DFT results

PET-MAD-S 1.6 (machine-learned potential) gives the (100) surface of La₂Sb in #139 (film 7.0 angstroms in thickness) a surface energy of 0.9 J/m2.
optB88-vdW predicts that the (001) surface of rock-salt ZrN (film 11.4 angstroms in thickness) (remark: doubtful: it includes the strain energy of another functional's geometry) has a surface energy of 1.7 J/m2.
PW91 predicts that the (111) surface of L12 Ni3Mn in Pm-3m (8.1 Å film) (remark: doubtful: it includes the strain energy of another functional's geometry) has a surface energy of 2.4 J/m2.
DFT (PBE) predicts that the (100) surface of β-NaFeO2-type MgSiN₂ (film 10.6 angstroms in thickness) has a surface energy of 1.8 J/m2.
DFT (PBEsol) gives the (001) surface of NiCu in P4/nmm (7.0 Å film) a surface energy of 1.8 J/m2.
DFT-LDA predicts that the (110) surface of Au₂PbP₂ in #63 (film 12.7 angstroms in thickness) (remark: doubtful: it includes the strain energy of another functional's geometry) has a surface energy of 0.7 J/m2.
r2SCAN meta-GGA predicts that the (11-20) surface of B2NP in R3m (8.7 Å film) (remark: doubtful: it includes the strain energy of another functional's geometry) has a surface energy of 0.4 J/m2.
MACE-MPA-0 (machine-learned potential) gives the (0001) surface of α-Rh₂O₃ (film 9.3 angstroms in thickness) a surface energy of 0.8 J/m2.
PET-MAD-S 1.6 (machine-learned potential) gives the (100) surface of TiTaGe₂Si₂ in #5 (film 6.4 angstroms in thickness) a surface energy of 1.8 J/m2.
MACE-MPA-0 (machine-learned potential) predicts that the (11-20) surface of KCrS2 in R-3m (3.6 Å film) has a surface energy of 0.3 J/m2.
DFT (PBE) gives the (111) surface of Au (film 14.1 angstroms in thickness) (remark: doubtful: it includes the strain energy of another functional's geometry) a surface energy of 0.7 J/m2. When Au (Fm-3m) is measured, the mean surface energy is 1.39 J/m² (at melting point).
SevenNet-0 (machine-learned potential) predicts that the (010) surface of GaAl₃PAs₃ in #8 (film 4.0 angstroms in thickness) has a surface energy of 0.5 J/m2.
r2SCAN meta-GGA predicts that the (101) surface of Mg4SiGe in P4/mmm (7.2 Å film) has a surface energy of 0.7 J/m2.
DFT (PBE) gives the (010) surface of AlBNP in Cm (4.6 Å film) (remark: doubtful: it includes the strain energy of another functional's geometry) a surface energy of 0.9 J/m2.
DFT-LDA predicts that the (11-20) surface of HfZrC2 in R-3m (6.6 Å film) (remark: doubtful: it includes the strain energy of another functional's geometry) has a surface energy of 3.8 J/m2.
DFT (PBE) gives the (111) surface of Au3Cd in Pm-3m (7.3 Å film) a surface energy of 0.6 J/m2.
optB88-vdW predicts that the (001) surface of CaAgZn in #12 (film 21.1 angstroms in thickness) (remark: doubtful: it includes the strain energy of another functional's geometry) has a surface energy of 0.9 J/m2.
PW91 predicts that the (101) surface of WMoSi₄ in #123 (film 5.9 angstroms in thickness) (remark: doubtful: it includes the strain energy of another functional's geometry) has a surface energy of 2.1 J/m2.
DFT (PBE) gives the (110) surface of LiCuO in #139 (film 18.1 angstroms in thickness) a surface energy of 0.3 J/m2.
vdW-DF gives the (010) surface of CdAl₂SnSb₄ in #8 (film 4.5 angstroms in thickness) (remark: doubtful: it includes the strain energy of another functional's geometry) a surface energy of 0.4 J/m2.
DFT (PBEsol) gives the (111) surface of La₂MnGa₆ in #225 (film 5.1 angstroms in thickness) a surface energy of 1.3 J/m2.
RPBE predicts that the (311) surface of NiAs₂ in #225 (film 8.8 angstroms in thickness) (remark: doubtful: it includes the strain energy of another functional's geometry) has a surface energy of 0.6 J/m2.
r2SCAN meta-GGA predicts that the (11-20) surface of CdHg2Te3 in P3m1 (4.6 Å film) has a surface energy of 0.2 J/m2.
DFT (PBE) gives the (100) surface of CGeSi₄ in #44 (film 3.6 angstroms in thickness) (remark: doubtful: it includes the strain energy of another functional's geometry) a surface energy of 0.8 J/m2.
DFT (PBEsol) gives the (010) surface of HfSnO4 in Cmmm (10.2 Å film) a surface energy of 1.4 J/m2.
DFT (PBE) gives the (11-20) surface of In₄GaP₅ in #160 (film 8.2 angstroms in thickness) (remark: doubtful: it includes the strain energy of another functional's geometry) a surface energy of 0.6 J/m2.
DFT-LDA gives the (001) surface of MnGe in #198 (film 6.9 angstroms in thickness) a surface energy of 1.9 J/m2.
DFT (PBEsol) gives the (100) surface of ThCo₂As₂ in #129 (film 6.2 angstroms in thickness) a surface energy of 1.6 J/m2.
PET-MAD-S 1.6 (machine-learned potential) gives the (001) surface of MgCuAl₂ in #63 (film 10.7 angstroms in thickness) a surface energy of 1.6 J/m2.
optB88-vdW predicts that the (001) surface of TiGe₂O₆ in #5 (film 11.7 angstroms in thickness) (remark: doubtful: it includes the strain energy of another functional's geometry) has a surface energy of 0.8 J/m2.
DFT (PBEsol) gives the (0001) surface of hexagonal Gd₂O₃ (film 17.5 angstroms in thickness) a surface energy of 0.9 J/m2.
DFT (PBE) predicts that the (010) surface of M'-YTaO₄ (film 10.8 angstroms in thickness) (remark: doubtful: it includes the strain energy of another functional's geometry) has a surface energy of 0.6 J/m2.